DFT results

r2SCAN run on low-density a-InGaZnO₄ (ρ = 5.24 g/cm³), In atom (bonded to 6 O; 3.68 Å from the defect) at interstitial H (charge -1; as H on metal; nearest metals In at 1.8 Å, Zn at 2.0 Å, Zn at 2.4 Å, Zn at 2.5 Å and In at 3.2 Å) (remark: such values missed their lab check, which had only other elements; a learned potential made the glass; usually not the lowest form at this charge) finished: C_Q (e²qQ/h) of ¹¹⁵In = -153 MHz, η (EFG) = 0.69
HSE06 on r2SCAN geometries run on In₂O₃ (amorphous), In atom (bonded to 5 O; 2.34 Å from the defect) at an O vacancy (charge +2; the missing O was bonded to 4 In; nearest metals In at 2.2 Å, In at 2.3 Å, In at 2.3 Å, In at 2.7 Å and In at 3.6 Å) (remark: such values missed their lab check, which had only other elements; a learned potential made the glass; includes a lasting rearrangement of the glass) finished: C_Q (e²qQ/h) of ¹¹⁵In = -399 MHz
LAK on r2SCAN geometries run on amorphous In-Ga-Zn oxide (In:Ga:Zn = 2:1:1), In atom (bonded to 6 O at 2.12 to 2.41 Å), defect-free, quenched sample 4 (remark: such values missed their lab check, which had only other elements; a learned potential made the glass; the sign means little, as η is near 1) finished: C_Q (e²qQ/h) of ¹¹⁵In = 132 MHz